Relaxed structures from a DFT study of Si2Cl6 adsorbed on Si-terminated NbSi2(10-12) precovered with 13.7 F per nm²

They can include metastable forms and reference structures, such as a clean host or a free molecule. Learned potentials proposed many of the starting structures, and made any amorphous part.

A slab (Cl6F21Nb27Si62), relaxed in rev-vdW-DF2 with the first 45 atoms held:
116
Lattice="14.3393 0 0 -4.658 10.7008 0 0 0 27.5" pbc="T T F"
Si 10.837 1.617 6
Si 6.56 2.243 6.037
Si -0.275 5.184 6
Si 9.787 5.81 6.037
Si 2.952 8.751 6
Si -1.325 9.377 6.037
Si 13.782 0.504 6.487
Si 2.67 4.071 6.487
Si 5.897 7.638 6.487
Nb 8.364 0.541 6.881
Si 4.105 1.081 6.863
Nb 11.592 4.108 6.881
Si 7.332 4.648 6.863
Nb 0.479 7.674 6.881
Si 10.559 8.215 6.863
Nb 0.284 2.986 7.313
Nb 3.511 6.553 7.313
Nb 6.738 10.12 7.313
Nb 1.702 0.082 7.744
Nb 4.929 3.648 7.744
Nb 8.156 7.215 7.744
Si 9.119 3.031 7.763
Si -1.993 6.598 7.763
Si 1.234 10.165 7.763
Si 12.238 1.901 8.138
Si 1.126 5.468 8.138
Si 4.353 9.035 8.138
Si 6.803 2.023 8.588
Si 2.526 2.649 8.626
Si 10.03 5.59 8.588
Si 5.753 6.216 8.626
Si -1.082 9.157 8.588
Si 8.981 9.783 8.626
Si 9.748 0.911 9.076
Si -1.364 4.478 9.076
Si 1.863 8.045 9.076
Nb 4.331 0.947 9.47
Si 0.071 1.487 9.451
Nb 7.558 4.514 9.47
Si 3.298 5.054 9.451
Nb 10.785 8.081 9.47
Si 6.525 8.621 9.451
Nb 10.589 3.393 9.901
Nb -0.523 6.96 9.901
Nb 2.704 10.526 9.901
Nb 11.994 0.467 10.242
Nb 4.089 7.599 10.245
Si 5.108 3.4 10.329
Nb 0.911 4.054 10.301
Si 8.313 7.022 10.402
Si -2.813 10.533 10.39
Si 8.228 2.298 10.686
Si 11.457 5.877 10.725
Si 0.358 9.443 10.734
Si 1.752 6.61 11.126
Si 2.813 2.424 11.157
Si 12.874 3.042 11.245
Si 6.011 6.04 11.191
Si 9.209 9.565 11.262
Si 4.936 10.164 11.262
Si 5.701 1.333 11.649
Si 8.979 4.919 11.642
Si -2.138 8.405 11.667
Nb 3.586 4.897 12.021
Si 10.448 1.814 12.098
Si 2.528 8.973 12.093
Nb 0.287 1.346 12.248
Si -0.716 5.496 12.178
Nb 6.68 8.47 12.16
Nb 3.426 0.204 12.436
Nb 6.565 3.803 12.401
Nb 9.849 7.327 12.478
Si 12.265 0.215 12.789
Nb 7.944 0.834 12.808
Si 1.223 3.93 12.837
Nb 11.244 4.373 12.795
Si 4.316 7.346 12.794
Nb 0.169 7.999 12.837
Si 8.884 3.141 13.388
F 4.791 3.899 13.522
Si 2.745 2.261 13.707
Si 1.971 6.258 13.678
F 6.782 5.279 14.123
Si -2.494 6.556 14.068
Si 7.263 6.901 14.173
F 9.809 8.87 14.224
Si -3.889 10.431 14.218
F -2.312 9.871 14.318
F 9.254 0.058 14.422
F 12.431 3.562 14.429
F 8.889 6.527 14.38
Si 5.611 9.383 14.442
Si -0.778 2.288 14.524
Si 0.353 10.643 14.499
F 6.588 0.564 14.572
F 9.724 3.902 14.627
F -1.142 7.448 14.56
F 0.832 9.049 14.793
F 2.967 2.744 15.223
F 4.493 8.449 15.186
F 2.143 6.06 15.272
F 12.597 1.369 15.428
F 0.194 2.983 15.599
F 11.359 6.288 15.585
F 6.902 7.146 15.713
F 6.548 9.821 15.657
F 0.569 0.072 15.771
F 4.52 0.329 15.969
Cl 6.757 2.988 16.417
Cl 4.48 5.354 17.065
Si 5.796 4.046 17.914
Cl 2.888 1.975 18.432
Cl 7.219 5.058 18.977
Si 4.645 2.541 19.299
Cl 5.831 0.903 19.622
Cl 4.26 3.478 21.079

A slab (Cl6F21Nb27Si62), relaxed in rev-vdW-DF2 with the first 45 atoms held:
116
Lattice="14.3393 0 0 -4.658 10.7008 0 0 0 27.5" pbc="T T F"
Si 10.837 1.617 6
Si 6.56 2.243 6.037
Si -0.275 5.184 6
Si 9.787 5.81 6.037
Si 2.952 8.751 6
Si -1.325 9.377 6.037
Si 13.782 0.504 6.487
Si 2.67 4.071 6.487
Si 5.897 7.638 6.487
Nb 8.364 0.541 6.881
Si 4.105 1.081 6.863
Nb 11.592 4.108 6.881
Si 7.332 4.648 6.863
Nb 0.479 7.674 6.881
Si 10.559 8.215 6.863
Nb 0.284 2.986 7.313
Nb 3.511 6.553 7.313
Nb 6.738 10.12 7.313
Nb 1.702 0.082 7.744
Nb 4.929 3.648 7.744
Nb 8.156 7.215 7.744
Si 9.119 3.031 7.763
Si -1.993 6.598 7.763
Si 1.234 10.165 7.763
Si 12.238 1.901 8.138
Si 1.126 5.468 8.138
Si 4.353 9.035 8.138
Si 6.803 2.023 8.588
Si 2.526 2.649 8.626
Si 10.03 5.59 8.588
Si 5.753 6.216 8.626
Si -1.082 9.157 8.588
Si 8.981 9.783 8.626
Si 9.748 0.911 9.076
Si -1.364 4.478 9.076
Si 1.863 8.045 9.076
Nb 4.331 0.947 9.47
Si 0.071 1.487 9.451
Nb 7.558 4.514 9.47
Si 3.298 5.054 9.451
Nb 10.785 8.081 9.47
Si 6.525 8.621 9.451
Nb 10.589 3.393 9.901
Nb -0.523 6.96 9.901
Nb 2.704 10.526 9.901
Nb 11.994 0.468 10.241
Nb 4.089 7.6 10.245
Si 5.106 3.4 10.325
Nb 0.911 4.054 10.301
Si 8.315 7.024 10.403
Si -2.813 10.532 10.39
Si 8.229 2.297 10.684
Si 11.457 5.879 10.726
Si 0.359 9.439 10.741
Si 1.751 6.609 11.133
Si 2.811 2.424 11.158
Si 12.874 3.045 11.246
Si 6.01 6.042 11.188
Si 9.211 9.566 11.263
Si 4.935 10.166 11.264
Si 5.7 1.331 11.646
Si 8.979 4.922 11.639
Si -2.133 8.403 11.67
Nb 3.592 4.898 12.016
Si 10.447 1.816 12.099
Si 2.529 8.976 12.095
Nb 0.29 1.349 12.245
Si -0.718 5.493 12.177
Nb 6.679 8.472 12.162
Nb 3.426 0.205 12.436
Nb 6.566 3.802 12.391
Nb 9.849 7.329 12.482
Si 12.264 0.219 12.788
Nb 7.942 0.838 12.809
Si 1.231 3.949 12.838
Nb 11.239 4.375 12.796
Si 4.32 7.35 12.791
Nb 0.18 7.992 12.848
Si 8.88 3.145 13.383
F 4.795 3.898 13.518
Si 2.733 2.26 13.71
Si 2.018 6.284 13.706
F 6.793 5.272 14.107
Si -2.494 6.554 14.074
Si 7.251 6.902 14.174
F 9.808 8.876 14.224
Si -3.885 10.434 14.216
F -2.31 9.867 14.309
F 9.262 0.077 14.423
F 12.41 3.544 14.429
F 8.878 6.547 14.398
Si 5.609 9.394 14.444
Si -0.775 2.291 14.512
Si 0.348 10.657 14.502
F 6.577 0.588 14.569
F 9.703 3.923 14.623
F -1.139 7.442 14.565
F 0.83 9.065 14.798
F 2.953 2.734 15.229
F 4.48 8.47 15.183
F 2.278 6.029 15.28
F 12.624 1.349 15.421
F 0.184 3.005 15.587
F 11.361 6.284 15.592
F 6.848 7.123 15.707
F 6.547 9.821 15.663
F 0.585 0.074 15.769
F 4.507 0.341 15.97
Cl 6.408 3.222 16.383
Cl 10.756 2.705 17.494
Cl 7.685 0.401 17.689
Cl 8.987 5.499 18.046
Si 7.247 2.369 18.064
Si 9.222 3.535 18.565
Cl 5.899 2.504 19.591
Cl 9.623 3.38 20.564

A slab (Cl6F21Nb27Si62), relaxed in rev-vdW-DF2 with the first 45 atoms held:
116
Lattice="14.3393 0 0 -4.658 10.7008 0 0 0 27.5" pbc="T T F"
Si 10.837 1.617 6
Si 6.56 2.243 6.037
Si -0.275 5.184 6
Si 9.787 5.81 6.037
Si 2.952 8.751 6
Si -1.325 9.377 6.037
Si 13.782 0.504 6.487
Si 2.67 4.071 6.487
Si 5.897 7.638 6.487
Nb 8.364 0.541 6.881
Si 4.105 1.081 6.863
Nb 11.592 4.108 6.881
Si 7.332 4.648 6.863
Nb 0.479 7.674 6.881
Si 10.559 8.215 6.863
Nb 0.284 2.986 7.313
Nb 3.511 6.553 7.313
Nb 6.738 10.12 7.313
Nb 1.702 0.082 7.744
Nb 4.929 3.648 7.744
Nb 8.156 7.215 7.744
Si 9.119 3.031 7.763
Si -1.993 6.598 7.763
Si 1.234 10.165 7.763
Si 12.238 1.901 8.138
Si 1.126 5.468 8.138
Si 4.353 9.035 8.138
Si 6.803 2.023 8.588
Si 2.526 2.649 8.626
Si 10.03 5.59 8.588
Si 5.753 6.216 8.626
Si -1.082 9.157 8.588
Si 8.981 9.783 8.626
Si 9.748 0.911 9.076
Si -1.364 4.478 9.076
Si 1.863 8.045 9.076
Nb 4.331 0.947 9.47
Si 0.071 1.487 9.451
Nb 7.558 4.514 9.47
Si 3.298 5.054 9.451
Nb 10.785 8.081 9.47
Si 6.525 8.621 9.451
Nb 10.589 3.393 9.901
Nb -0.523 6.96 9.901
Nb 2.704 10.526 9.901
Nb 11.994 0.468 10.241
Nb 4.089 7.6 10.245
Si 5.106 3.4 10.325
Nb 0.911 4.054 10.301
Si 8.314 7.024 10.403
Si -2.813 10.532 10.39
Si 8.229 2.297 10.684
Si 11.457 5.879 10.726
Si 0.359 9.439 10.741
Si 1.751 6.609 11.133
Si 2.811 2.424 11.158
Si 12.874 3.045 11.246
Si 6.01 6.042 11.187
Si 9.211 9.566 11.262
Si 4.935 10.167 11.264
Si 5.7 1.331 11.646
Si 8.979 4.922 11.639
Si -2.133 8.403 11.67
Nb 3.592 4.897 12.015
Si 10.448 1.816 12.098
Si 2.529 8.976 12.095
Nb 0.289 1.349 12.245
Si -0.718 5.493 12.177
Nb 6.679 8.472 12.161
Nb 3.426 0.205 12.437
Nb 6.566 3.802 12.39
Nb 9.848 7.329 12.482
Si 12.265 0.218 12.787
Nb 7.943 0.838 12.809
Si 1.231 3.949 12.839
Nb 11.24 4.376 12.796
Si 4.32 7.35 12.791
Nb 0.18 7.992 12.848
Si 8.88 3.145 13.383
F 4.796 3.897 13.518
Si 2.733 2.261 13.711
Si 2.018 6.284 13.706
F 6.792 5.273 14.106
Si -2.495 6.554 14.074
Si 7.25 6.902 14.173
F 9.808 8.876 14.223
Si -3.885 10.435 14.216
F -2.31 9.868 14.311
F 9.265 0.078 14.422
F 12.412 3.546 14.429
F 8.877 6.547 14.398
Si 5.609 9.394 14.444
Si -0.776 2.29 14.512
Si 0.349 10.657 14.504
F 6.579 0.588 14.569
F 9.702 3.922 14.623
F -1.139 7.442 14.565
F 0.83 9.065 14.799
F 2.954 2.735 15.229
F 4.479 8.472 15.182
F 2.278 6.029 15.28
F 12.619 1.351 15.418
F 0.183 3.001 15.589
F 11.359 6.287 15.592
F 6.846 7.124 15.706
F 6.548 9.82 15.663
F 0.581 0.074 15.769
F 4.512 0.344 15.972
Cl 6.432 3.228 16.384
Cl 10.797 2.776 17.505
Cl 7.764 0.424 17.663
Cl 8.979 5.54 18.044
Si 7.291 2.379 18.057
Si 9.244 3.581 18.566
Cl 5.944 2.476 19.588
Cl 9.638 3.434 20.567

A slab (Cl6F21Nb27Si62), relaxed in rev-vdW-DF2 with the first 45 atoms held:
116
Lattice="14.3393 0 0 -4.658 10.7008 0 0 0 27.5" pbc="T T F"
Si 10.837 1.617 6
Si 6.56 2.243 6.037
Si -0.275 5.184 6
Si 9.787 5.81 6.037
Si 2.952 8.751 6
Si -1.325 9.377 6.037
Si 13.782 0.504 6.487
Si 2.67 4.071 6.487
Si 5.897 7.638 6.487
Nb 8.364 0.541 6.881
Si 4.105 1.081 6.863
Nb 11.592 4.108 6.881
Si 7.332 4.648 6.863
Nb 0.479 7.674 6.881
Si 10.559 8.215 6.863
Nb 0.284 2.986 7.313
Nb 3.511 6.553 7.313
Nb 6.738 10.12 7.313
Nb 1.702 0.082 7.744
Nb 4.929 3.648 7.744
Nb 8.156 7.215 7.744
Si 9.119 3.031 7.763
Si -1.993 6.598 7.763
Si 1.234 10.165 7.763
Si 12.238 1.901 8.138
Si 1.126 5.468 8.138
Si 4.353 9.035 8.138
Si 6.803 2.023 8.588
Si 2.526 2.649 8.626
Si 10.03 5.59 8.588
Si 5.753 6.216 8.626
Si -1.082 9.157 8.588
Si 8.981 9.783 8.626
Si 9.748 0.911 9.076
Si -1.364 4.478 9.076
Si 1.863 8.045 9.076
Nb 4.331 0.947 9.47
Si 0.071 1.487 9.451
Nb 7.558 4.514 9.47
Si 3.298 5.054 9.451
Nb 10.785 8.081 9.47
Si 6.525 8.621 9.451
Nb 10.589 3.393 9.901
Nb -0.523 6.96 9.901
Nb 2.704 10.526 9.901
Nb 11.994 0.469 10.242
Nb 4.089 7.599 10.243
Si 5.107 3.4 10.327
Nb 0.911 4.054 10.301
Si 8.315 7.023 10.401
Si -2.813 10.533 10.392
Si 8.229 2.297 10.686
Si 11.457 5.88 10.724
Si 0.359 9.439 10.741
Si 1.751 6.608 11.133
Si 2.81 2.424 11.159
Si 12.874 3.046 11.248
Si 6.01 6.04 11.187
Si 9.21 9.567 11.262
Si 4.935 10.166 11.262
Si 5.7 1.33 11.647
Si 8.979 4.92 11.638
Si -2.132 8.404 11.671
Nb 3.591 4.897 12.015
Si 10.448 1.815 12.1
Si 2.529 8.977 12.094
Nb 0.286 1.35 12.248
Si -0.718 5.495 12.176
Nb 6.68 8.468 12.158
Nb 3.426 0.205 12.44
Nb 6.568 3.801 12.394
Nb 9.849 7.33 12.479
Si 12.261 0.215 12.79
Nb 7.94 0.838 12.812
Si 1.228 3.95 12.839
Nb 11.24 4.38 12.795
Si 4.319 7.348 12.787
Nb 0.181 7.992 12.848
Si 8.885 3.143 13.386
F 4.795 3.9 13.517
Si 2.725 2.259 13.711
Si 2.018 6.283 13.706
F 6.799 5.272 14.105
Si -2.494 6.56 14.072
Si 7.256 6.901 14.168
F 9.808 8.873 14.22
Si -3.892 10.434 14.215
F -2.315 9.873 14.317
F 9.248 0.038 14.402
F 12.418 3.562 14.431
F 8.882 6.546 14.394
Si 5.609 9.368 14.437
Si -0.79 2.289 14.524
Si 0.351 10.663 14.509
F 6.576 0.607 14.59
F 9.723 3.937 14.611
F -1.137 7.445 14.566
F 0.84 9.071 14.795
F 2.952 2.736 15.229
F 4.487 8.44 15.18
F 2.28 6.024 15.28
F 12.587 1.37 15.43
F 0.182 2.989 15.595
F 11.355 6.302 15.591
F 6.854 7.127 15.702
F 6.535 9.819 15.657
F 0.559 0.071 15.767
F 4.506 0.334 15.979
Cl 6.119 3.345 16.494
Cl 9.027 1.764 17.004
Si 7.759 3.211 17.729
Cl 8.735 5.006 17.758
Cl 6.034 0.802 19.68
Si 7.02 2.585 19.855
Cl 5.753 4.019 20.576
Cl 8.628 2.379 21.102

A slab (Cl6F21Nb27Si62), relaxed in rev-vdW-DF2 with the first 45 atoms held:
116
Lattice="14.3393 0 0 -4.658 10.7008 0 0 0 27.5" pbc="T T F"
Si 10.837 1.617 6
Si 6.56 2.243 6.037
Si -0.275 5.184 6
Si 9.787 5.81 6.037
Si 2.952 8.751 6
Si -1.325 9.377 6.037
Si 13.782 0.504 6.487
Si 2.67 4.071 6.487
Si 5.897 7.638 6.487
Nb 8.364 0.541 6.881
Si 4.105 1.081 6.863
Nb 11.592 4.108 6.881
Si 7.332 4.648 6.863
Nb 0.479 7.674 6.881
Si 10.559 8.215 6.863
Nb 0.284 2.986 7.313
Nb 3.511 6.553 7.313
Nb 6.738 10.12 7.313
Nb 1.702 0.082 7.744
Nb 4.929 3.648 7.744
Nb 8.156 7.215 7.744
Si 9.119 3.031 7.763
Si -1.993 6.598 7.763
Si 1.234 10.165 7.763
Si 12.238 1.901 8.138
Si 1.126 5.468 8.138
Si 4.353 9.035 8.138
Si 6.803 2.023 8.588
Si 2.526 2.649 8.626
Si 10.03 5.59 8.588
Si 5.753 6.216 8.626
Si -1.082 9.157 8.588
Si 8.981 9.783 8.626
Si 9.748 0.911 9.076
Si -1.364 4.478 9.076
Si 1.863 8.045 9.076
Nb 4.331 0.947 9.47
Si 0.071 1.487 9.451
Nb 7.558 4.514 9.47
Si 3.298 5.054 9.451
Nb 10.785 8.081 9.47
Si 6.525 8.621 9.451
Nb 10.589 3.393 9.901
Nb -0.523 6.96 9.901
Nb 2.704 10.526 9.901
Nb 11.993 0.468 10.242
Nb 4.09 7.6 10.245
Si 5.108 3.4 10.326
Nb 0.91 4.054 10.299
Si 8.314 7.023 10.401
Si -2.814 10.533 10.39
Si 8.229 2.297 10.687
Si 11.457 5.878 10.724
Si 0.36 9.44 10.74
Si 1.751 6.609 11.129
Si 2.809 2.424 11.155
Si 12.873 3.046 11.246
Si 6.011 6.039 11.19
Si 9.21 9.565 11.261
Si 4.935 10.166 11.267
Si 5.702 1.33 11.646
Si 8.979 4.92 11.641
Si -2.133 8.406 11.67
Nb 3.59 4.895 12.015
Si 10.449 1.815 12.099
Si 2.531 8.98 12.098
Nb 0.286 1.349 12.245
Si -0.719 5.5 12.18
Nb 6.68 8.466 12.161
Nb 3.426 0.207 12.436
Nb 6.565 3.802 12.395
Nb 9.85 7.328 12.479
Si 12.265 0.211 12.788
Nb 7.94 0.84 12.815
Si 1.224 3.952 12.836
Nb 11.242 4.377 12.796
Si 4.319 7.346 12.79
Nb 0.179 7.999 12.848
Si 8.886 3.145 13.383
F 4.794 3.894 13.519
Si 2.719 2.26 13.704
Si 2.017 6.289 13.689
F 6.792 5.256 14.137
Si -2.485 6.564 14.063
Si 7.254 6.889 14.175
F 9.811 8.868 14.219
Si -3.894 10.433 14.215
F -2.315 9.88 14.318
F 9.25 0.06 14.426
F 12.431 3.572 14.43
F 8.883 6.533 14.387
Si 5.608 9.383 14.441
Si -0.788 2.288 14.52
Si 0.346 10.679 14.512
F 6.568 0.635 14.597
F 9.715 3.905 14.631
F -1.143 7.466 14.563
F 0.838 9.088 14.791
F 2.938 2.729 15.223
F 4.486 8.448 15.174
F 2.292 6.008 15.256
F 12.575 1.371 15.414
F 0.186 2.97 15.599
F 11.37 6.277 15.578
F 6.87 7.132 15.709
F 6.544 9.816 15.659
F 0.551 0.071 15.765
F 4.5 0.357 15.978
Cl 4.639 4.99 17.075
Cl -0.037 5.869 17.41
Cl 2.342 8.208 17.787
Cl 2.376 2.951 18.482
Si 1.586 6.45 18.524
Si 3.263 4.79 18.583
Cl 4.26 4.978 20.364
Cl 0.944 6.751 20.447
